First-principles data

PBEsol ΔSCF on r2SCAN+rVV10 geometries gives a surface Ru atom (bonded to 9 Ru, and to Mo of the adsorbate; level with the adsorbate-free surface's top heavy atom) beside the adsorbed product of the step MoCl4* → MoCl3* + Cl* (earlier: MoCl5 dissociates at its bond to Cl) on pristine ruthenium (0001) substrate (θ = 0.99 nm⁻²) (remark: its lab check passed, but had no case like this; the product may have lower forms) a Ru 3d5/2 core-level binding energy relative to EF (calibrated against one experimental peak) of 280.00 eV and a Ru 3d5/2 binding energy shift relative to the substrate peak of 0.01 eV.